First-principles data

Compound & Symmetry & Case & Functional & Remark & Result \\
\hline
Sc6ReO12 & R-3 & - & HISS & - & net moment 0.05 μB per atom \\
(100)-oriented Br₂Cl₄Cs₂Ir surface & I4/mmm, no. 139 & 7.4 Å film & N12 & doubtful: it includes the strain energy of another functional's geometry & surface energy 0.05 J/m² \\
Pt3Ni7 & Pmm2 & - & EAM (force field) & - & bulk modulus 190 GPa \\
MgCdSe2 & Cm & (010) surface, 10.6 Å film & DFT-HSE06 & - & computed smallest direct gap 2.839 eV \\
Cu₂Pt₂RuTa & Imm2, no. 44 & - & DFT-HSE06 & - & density of states within about 0.4 eV of the Fermi level 0.536 states/eV per atom \\
(010)-oriented GaPSr surface & Pnma, no. 62 & 9.1 Å film & DFT-r2SCAN & - & work function 3.29 eV \\
PtNi2Al3 & P-3m1 & (10-10) surface, 3.6 Å film & DFT-HSE06 & doubtful & work function 4.25 eV \\
Zr3Te & P4/mmm & (110) surface, 7.8 Å film & HISS & - & work function 3.74 eV \\
infinite-layer CaCuO₂ & - & W dopant on a Ca site, 12.5% W & DFT-PBEsol & - & density of states within about 0.4 eV of the Fermi level 0.302 states/eV per atom \\
(110)-oriented Al₅Ni₃PtRu surface & P4mm, no. 99 & 8.4 Å film & HSE12 & - & work function 4.88 eV \\
(001)-oriented Co₃Fe₂Pt₄ surface & C2/m, no. 12 & 7.5 Å film & EV93 & - & net moment 1.52 μB per atom \\
Al₂Ba₆InSn₃ & Cm, no. 8 & - & DFT-r2SCAN & - & density of states within about 0.4 eV of the Fermi level 0.614 states/eV per atom; energy of mixing from Ba2SnAl and Ba2SnIn in the R3m structure 0.613 meV/atom \\
(100)-oriented Au₃Ge₂ surface & P1̄, no. 2 & 9.8 Å film & BEEF-vdW & - & density of states within about 0.2 eV of the Fermi level 0.397 states/eV per atom \\
Sc₃Te₄ & Pbam, no. 55 & S dopant on a Te site (4-fold site), 1 in 16 & DFT-r2SCAN & - & lattice constant a 6.802 Å; lattice constant b 14.23 Å; lattice constant c 4.136 Å; mean distance from the doped site to its 4 nearest neighbours 2.624 Å; change in volume per atom -1.532 % \\
AgBiO₈W₂ & C2/m, no. 12 & neutral native Bi interstitial, 24-atom cell, from the pure elements & r2SCAN+D3(BJ) & doubtful: it includes the strain energy of another functional's geometry & defect formation energy 3.41 eV \\
FeGe₄La₂ & Amm2, no. 38 & neutral Ge vacancy (site 4 of 4), 35-atom cell, from the pure elements & DFT-PBEsol & - & defect formation energy 1.82 eV \\
Cu₆PdPt & P4/mmm, no. 123 & - & DFT-r2SCAN & - & lattice constant a 3.678 Å; lattice constant c 7.357 Å \\
(010)-oriented Ba₃O₆Tc surface & C2/m, no. 12 & 12.0 Å film & DFT-r2SCAN & - & mean distance to the nearest neighbour 2.117 Å; distance between the film's outermost nuclei 11.23 Å; shortest distance between two atoms 1.769 Å \\
GeSi₁₀Sn & P3m1, no. 156 & - & rev-vdW-DF2 & - & computed gap between filled and empty levels 0.064 eV \\
MoTaW₂ & P4mm, no. 99 & neutral Mo on the W site (14-fold site), 32-atom cell & DFT-PBEsol & - & density of states within about 0.4 eV of the Fermi level 0.443 states/eV per atom \\
Co₃Ni₂Pt & - & (100)-oriented slab, about 11 Å thick (on the ordered crystal's own axes), with Pd for the outermost Ni & DFT-PBEsol & - & density of states within about 0.2 eV of the Fermi level 1.093 states/eV per atom; spin polarisation near the Fermi level -66.68 %; largest spin moment on one atom 1.936 μB \\
Be₂SSe₄Zn₃ & Imm2, no. 44 & - & DFT-PBEsol & - & volume 19.5 Å³ per atom \\
BaFeP₂Rh & I4̄m2, no. 119 & neutral Ba vacancy, 25-atom cell & DFT-HSE06 & - & density of states within about 0.4 eV of the Fermi level 0.217 states/eV per atom \\
(100)-oriented Cs₃O₄Re surface & I4̄2m, no. 121 & 6.7 Å film & DFT-r2SCAN & - & surface energy 0.27 J/m² \\
RuV₅W₄ & P4/mmm, no. 123 & - & HSE12s+SOC & - & density of states within about 0.2 eV of the Fermi level 0.485 states/eV per atom \\
LaPSe & Pnma, no. 62 & neutral P vacancy, 24-atom cell, from the pure elements & MS1 & doubtful: it includes the strain energy of another functional's geometry & defect formation energy 0.92 eV \\
(112̄0)-oriented AuNi₃Sn₆ surface & R3̄m, no. 166 & 6.4 Å film & DFT-HSE06 & - & density of states within about 0.2 eV of the Fermi level 0.443 states/eV per atom \\
(001)-oriented Nb₅Ta₆ surface & C2/m, no. 12 & 6.2 Å film & DFT-r2SCAN & - & mean distance to the nearest neighbour 2.690 Å; distance between the film's outermost nuclei 4.938 Å; shortest distance between two atoms 2.491 Å \\
Sr6MgAg & I4/mmm & (100) surface, 11.4 Å film & BLYP & doubtful & density of states within about 0.2 eV of the Fermi level 0.921 states/eV per atom \\
L12 AlPt₃ & - & Rh dopant on an Al site, 1 in 8 & DFT-r2SCAN & - & substitution energy 3.53 eV \\
A15 Mo₃Pt & - & Fe dopant on a Mo site, 1 in 24 & MS0 & doubtful: it includes the strain energy of another functional's geometry & substitution energy 0.37 eV \\
Al₂Au₂LaZn & P3̄m1, no. 164 & - & SevenNet-l3i5 (machine-learned potential) & without LO-TO splitting & top optical phonon 231 cm⁻¹ \\